First-principles data

Within GGA-PBEsol, Ta3Ga3B (space group Imm2) (remark: doubtful: the cell and its end members may not have kept one structure) is found to have a formation energy referenced to the Immm phases of Ta3B4 and Ta3Ga4 of 173.4 meV per atom.